{"formula": "single Ta atom adsorbed on Ru(0001) at a biaxial strain of −1.5%", "xc": "transition-state theory on r²SCAN+rVV10", "remark": "not checked against measurements", "site-to-site jump frequency per path along the easiest direction at 25 °C [s⁻¹]": 1500, "site-to-site jump frequency per path along the easiest direction at 100 °C [s⁻¹]": 100000, "site-to-site jump frequency per path along the easiest direction at 250 °C [s⁻¹]": 1.3e+07, "site-to-site jump frequency per path along the easiest direction at 400 °C [s⁻¹]": 1.9e+08}
{"formula": "single Co atom adsorbed on Rh(111) at a biaxial strain of −3%", "xc": "transition-state theory on PBEsol", "remark": "not checked against measurements", "site-to-site jump frequency per path along the easiest direction at 25 °C [s⁻¹]": 1.1e+10, "site-to-site jump frequency per path along the easiest direction at 100 °C [s⁻¹]": 3.4e+10, "site-to-site jump frequency per path along the easiest direction at 250 °C [s⁻¹]": 1.2e+11}
{"formula": "Ag/Ta(110) (single adatom, 3% biaxial tensile strain)", "xc": "transition-state theory on PBEsol with r²SCAN+rVV10's prefactor", "remark": "not checked against measurements", "site-to-site jump frequency per path along the easiest direction at 25 °C [s⁻¹]": 5.4e+06, "site-to-site jump frequency per path along the easiest direction at 100 °C [s⁻¹]": 6.1e+07, "site-to-site jump frequency per path along the easiest direction at 250 °C [s⁻¹]": 9.7e+08, "site-to-site jump frequency per path along the easiest direction at 400 °C [s⁻¹]": 4.5e+09}
{"formula": "one Ga adatom on Si(111):F (one F on each surface Si)", "xc": "transition-state theory on HSE06//r²SCAN+rVV10 with r²SCAN+rVV10's prefactor", "remark": "the same calculation in r2SCAN+rVV10 missed its lab check on barriers; the program warned about an electronic state; an idealized termination", "site-to-site jump frequency per path along the easiest direction at 25 °C [s⁻¹]": 4.5e+10}
{"formula": "Mo/Al(111) (single adatom, 3% biaxial tensile strain)", "xc": "transition-state theory on PBEsol with r²SCAN+rVV10's prefactor", "remark": "not checked against measurements; functionals disagree on its spin", "site-to-site jump frequency per path along the easiest direction at 25 °C [s⁻¹]": 26, "site-to-site jump frequency per path along the easiest direction at 100 °C [s⁻¹]": 5400, "site-to-site jump frequency per path along the easiest direction at 250 °C [s⁻¹]": 2.4e+06, "site-to-site jump frequency per path along the easiest direction at 400 °C [s⁻¹]": 7.2e+07}
{"formula": "one adsorbed N atom on the bare (110) surface of RuO2", "xc": "transition-state theory on RPBE with rev-vdW-DF2's prefactor", "remark": "the same calculation in r2SCAN+rVV10 missed its lab check on barriers; the adatom is metastable, as it's lower once it enters or rearranges the surface; the slab's magnetism may be an artefact; the prefactor is assumed, and may be tenfold off", "site-to-site jump frequency per path along the easiest direction at 25 °C [s⁻¹]": 2.6e-12, "site-to-site jump frequency per path along the easiest direction at 100 °C [s⁻¹]": 1.9e-07, "site-to-site jump frequency per path along the easiest direction at 250 °C [s⁻¹]": 0.069, "site-to-site jump frequency per path along the easiest direction at 400 °C [s⁻¹]": 83}
{"formula": "a single W adatom on two layers of pseudomorphic Rh on Ir(111)", "xc": "transition-state theory on r²SCAN+rVV10 with PBEsol's prefactor", "remark": "not checked against measurements; the slab's magnetism may be an artefact; the added element's arrangement is assumed", "site-to-site jump frequency per path along the easiest direction at 25 °C [s⁻¹]": 3800, "site-to-site jump frequency per path along the easiest direction at 100 °C [s⁻¹]": 230000, "site-to-site jump frequency per path along the easiest direction at 250 °C [s⁻¹]": 2.5e+07, "site-to-site jump frequency per path along the easiest direction at 400 °C [s⁻¹]": 3.3e+08}
{"formula": "one Mo adatom on surface-alloyed Cu(111) (top-layer atomic ratio Mo:Cu = 1:3)", "xc": "transition-state theory on RPBE with PBEsol's prefactor", "remark": "not checked against measurements; functionals disagree on its spin; the added element's arrangement is assumed", "site-to-site jump frequency per path along the easiest direction at 25 °C [s⁻¹]": 0.024, "site-to-site jump frequency per path along the easiest direction at 100 °C [s⁻¹]": 18, "site-to-site jump frequency per path along the easiest direction at 250 °C [s⁻¹]": 34000, "site-to-site jump frequency per path along the easiest direction at 400 °C [s⁻¹]": 2.2e+06}
{"formula": "single Pt atom adsorbed on Ag(111) at a biaxial strain of −1.5%", "xc": "transition-state theory on RPBE with r²SCAN+rVV10's prefactor", "remark": "not checked against measurements; only a scale, as the barrier is under 3 kT", "site-to-site jump frequency per path along the easiest direction at 25 °C [s⁻¹]": 4.5e+11, "site-to-site jump frequency per path along the easiest direction at 100 °C [s⁻¹]": 5.9e+11, "site-to-site jump frequency per path along the easiest direction at 250 °C [s⁻¹]": 8.1e+11, "site-to-site jump frequency per path along the easiest direction at 400 °C [s⁻¹]": 9.7e+11}
{"formula": "a single Sn adatom on bare WC(0001), ending in W", "xc": "transition-state theory on RPBE with r²SCAN+rVV10's prefactor", "remark": "the same calculation in r2SCAN+rVV10 missed its lab check on barriers", "site-to-site jump frequency per path along the easiest direction at 25 °C [s⁻¹]": 3.3e+08, "site-to-site jump frequency per path along the easiest direction at 100 °C [s⁻¹]": 1.7e+09, "site-to-site jump frequency per path along the easiest direction at 250 °C [s⁻¹]": 1.1e+10, "site-to-site jump frequency per path along the easiest direction at 400 °C [s⁻¹]": 3.1e+10}
{"formula": "one adsorbed Si atom on the bare (100) surface of MgO", "xc": "transition-state theory on rev-vdW-DF2 with r²SCAN+rVV10's prefactor", "remark": "the same calculation in r2SCAN+rVV10 missed its lab check on barriers; assumes that the spin changes freely along the path", "site-to-site jump frequency per path along the easiest direction at 25 °C [s⁻¹]": 0.36, "site-to-site jump frequency per path along the easiest direction at 100 °C [s⁻¹]": 130, "site-to-site jump frequency per path along the easiest direction at 250 °C [s⁻¹]": 110000, "site-to-site jump frequency per path along the easiest direction at 400 °C [s⁻¹]": 4.6e+06}
{"formula": "Pb_1 on monolayer MoTe2", "xc": "transition-state theory on HSE06//r²SCAN+rVV10", "remark": "the same calculation in r2SCAN+rVV10 missed its lab check on barriers; the prefactor is assumed, and may be tenfold off", "site-to-site jump frequency per path along the easiest direction at 25 °C [s⁻¹]": 1.7e+11}
{"formula": "B adatom on Zn(0001)", "xc": "transition-state theory on RPBE", "remark": "the same calculation in r2SCAN+rVV10 missed its lab check on barriers; the adatom is metastable, as it's lower once it enters or rearranges the surface; the adatom is partly embedded, or the surface buckles under it; the prefactor is assumed, and may be tenfold off", "site-to-site jump frequency per path along the easiest direction at 25 °C [s⁻¹]": 1.3e+06, "site-to-site jump frequency per path along the easiest direction at 100 °C [s⁻¹]": 3.5e+07, "site-to-site jump frequency per path along the easiest direction at 250 °C [s⁻¹]": 1.7e+09, "site-to-site jump frequency per path along the easiest direction at 400 °C [s⁻¹]": 1.5e+10}
{"formula": "a single Ag adatom on monolayer MoS2 under 3% of biaxial tension", "xc": "transition-state theory on rev-vdW-DF2 with r²SCAN+rVV10's prefactor", "remark": "the same calculation in r2SCAN+rVV10 missed its lab check on barriers; only a scale, as the barrier is under 3 kT", "site-to-site jump frequency per path along the easiest direction at 25 °C [s⁻¹]": 1.3e+11, "site-to-site jump frequency per path along the easiest direction at 100 °C [s⁻¹]": 2.1e+11, "site-to-site jump frequency per path along the easiest direction at 250 °C [s⁻¹]": 3.6e+11, "site-to-site jump frequency per path along the easiest direction at 400 °C [s⁻¹]": 4.9e+11}
{"formula": "a single W adatom on Mo(110) under 3% of biaxial compression", "xc": "transition-state theory on PBEsol with r²SCAN+rVV10's prefactor", "remark": "not checked against measurements", "site-to-site jump frequency per path along the easiest direction at 25 °C [s⁻¹]": 2.6, "site-to-site jump frequency per path along the easiest direction at 100 °C [s⁻¹]": 620, "site-to-site jump frequency per path along the easiest direction at 250 °C [s⁻¹]": 310000, "site-to-site jump frequency per path along the easiest direction at 400 °C [s⁻¹]": 9.9e+06}
{"formula": "a single Zr adatom on Pt(111)", "xc": "transition-state theory on PBEsol with r²SCAN+rVV10's prefactor", "remark": "the same calculation in r2SCAN+rVV10 missed its lab check on barriers", "site-to-site jump frequency per path along the easiest direction at 25 °C [s⁻¹]": 8.6e+08, "site-to-site jump frequency per path along the easiest direction at 100 °C [s⁻¹]": 4.4e+09, "site-to-site jump frequency per path along the easiest direction at 250 °C [s⁻¹]": 2.8e+10, "site-to-site jump frequency per path along the easiest direction at 400 °C [s⁻¹]": 7.9e+10}
{"formula": "a single Fe adatom on diamond(111), with one H on each top C atom", "xc": "transition-state theory on PBEsol", "remark": "the same calculation in r2SCAN+rVV10 missed its lab check on barriers; the prefactor is assumed, and may be tenfold off; only a scale, as the barrier is under 3 kT", "site-to-site jump frequency per path along the easiest direction at 25 °C [s⁻¹]": 3.9e+12, "site-to-site jump frequency per path along the easiest direction at 100 °C [s⁻¹]": 5.4e+12, "site-to-site jump frequency per path along the easiest direction at 250 °C [s⁻¹]": 8.4e+12, "site-to-site jump frequency per path along the easiest direction at 400 °C [s⁻¹]": 1.1e+13}
{"formula": "Cr adatom on Ni(111)", "xc": "transition-state theory on r²SCAN+rVV10 with RPBE's prefactor", "remark": "this method missed its lab check on barriers; only a scale, as the barrier is under 3 kT", "site-to-site jump frequency per path along the easiest direction at 25 °C [s⁻¹]": 2.6e+11, "site-to-site jump frequency per path along the easiest direction at 100 °C [s⁻¹]": 3.7e+11, "site-to-site jump frequency per path along the easiest direction at 250 °C [s⁻¹]": 5.6e+11, "site-to-site jump frequency per path along the easiest direction at 400 °C [s⁻¹]": 7e+11}
{"formula": "one adsorbed In atom on the bare (110) surface of NiAl", "xc": "transition-state theory on RPBE with r²SCAN+rVV10's prefactor", "remark": "the same calculation in r2SCAN+rVV10 missed its lab check on barriers; only a scale, as the barrier is under 3 kT", "site-to-site jump frequency per path along the easiest direction at 25 °C [s⁻¹]": 1e+12, "site-to-site jump frequency per path along the easiest direction at 100 °C [s⁻¹]": 1.1e+12, "site-to-site jump frequency per path along the easiest direction at 250 °C [s⁻¹]": 1.2e+12, "site-to-site jump frequency per path along the easiest direction at 400 °C [s⁻¹]": 1.3e+12}
{"formula": "a single Ag adatom on Ti(0001) under 1.5% of biaxial compression", "xc": "transition-state theory on PBEsol", "remark": "not checked against measurements; the program warned about an electronic state; only a scale, as the barrier is under 3 kT", "site-to-site jump frequency per path along the easiest direction at 25 °C [s⁻¹]": 3.5e+11, "site-to-site jump frequency per path along the easiest direction at 100 °C [s⁻¹]": 4.7e+11, "site-to-site jump frequency per path along the easiest direction at 250 °C [s⁻¹]": 6.6e+11, "site-to-site jump frequency per path along the easiest direction at 400 °C [s⁻¹]": 7.9e+11}
{"formula": "Au adatom on single-layer 1T-HfSe2", "xc": "transition-state theory on HSE06//r²SCAN+rVV10 with r²SCAN+rVV10's prefactor", "remark": "the same calculation in r2SCAN+rVV10 missed its lab check on barriers; the program warned about an electronic state; may depend on the cell and k-mesh; only a scale, as the barrier is under 3 kT", "site-to-site jump frequency per path along the easiest direction at 400 °C [s⁻¹]": 1.3e+11}
{"formula": "B adatom on Au(111)", "xc": "transition-state theory on r²SCAN+rVV10", "remark": "this method missed its lab check on barriers; only a scale, as the barrier is under 3 kT", "site-to-site jump frequency per path along the easiest direction at 400 °C [s⁻¹]": 1e+12}
{"formula": "a single Ni adatom on bare α-Al2O3(0001)", "xc": "transition-state theory on PBEsol with r²SCAN+rVV10's prefactor", "remark": "the same calculation in r2SCAN+rVV10 missed its lab check on barriers; functionals disagree on its spin", "site-to-site jump frequency per path along the easiest direction at 25 °C [s⁻¹]": 1.2e+06, "site-to-site jump frequency per path along the easiest direction at 100 °C [s⁻¹]": 2.6e+07, "site-to-site jump frequency per path along the easiest direction at 250 °C [s⁻¹]": 8.2e+08, "site-to-site jump frequency per path along the easiest direction at 400 °C [s⁻¹]": 5.6e+09}
{"formula": "a single S adatom on bare AlN(10-10)", "xc": "transition-state theory on r²SCAN+rVV10", "remark": "this method missed its lab check on barriers", "site-to-site jump frequency per path along the easiest direction at 25 °C [s⁻¹]": 5.1e-12, "site-to-site jump frequency per path along the easiest direction at 100 °C [s⁻¹]": 4.1e-07, "site-to-site jump frequency per path along the easiest direction at 250 °C [s⁻¹]": 0.16, "site-to-site jump frequency per path along the easiest direction at 400 °C [s⁻¹]": 210}
{"formula": "a single Ir adatom on monolayer WSe2", "xc": "transition-state theory on r²SCAN+rVV10", "remark": "this method missed its lab check on barriers", "site-to-site jump frequency per path along the easiest direction at 25 °C [s⁻¹]": 5.1e-06, "site-to-site jump frequency per path along the easiest direction at 100 °C [s⁻¹]": 0.026, "site-to-site jump frequency per path along the easiest direction at 250 °C [s⁻¹]": 440, "site-to-site jump frequency per path along the easiest direction at 400 °C [s⁻¹]": 97000}